{"compound": "Mg5 Ni3 O8", "space_group": "R-3m, #166", "system": "neutral O monovacancy (V_O) (next to 4 Mg and 2 Ni), calculated in a cell of 32 atoms", "method": "BEEF-vdW", "remark": "doubtful: the moment doesn't fit the electron count, so bands are partly filled on this k-mesh", "net spin magnetisation per cell [μB]": 10.12, "largest local magnetic moment (spin contribution) [μB]": 1.549}
{"compound": "La1 Ni1 O3 (010) surface", "space_group": "C2/c, #15", "system": "8.2 Å thick", "method": "PBEsol", "work function Φ [eV]": 5.51}
{"compound": "Cs2Rb2Na4Se3S", "space_group": "I4mm", "method": "PBEsol", "E_form [eV atom⁻¹]": -1.09}
{"compound": "chalcopyrite magnesium silicon arsenide", "system": "Rh dopant on a Mg site (Rh_Mg), 1-in-16 replacement", "method": "r2SCAN", "ΔE_sub [eV]": 2.26}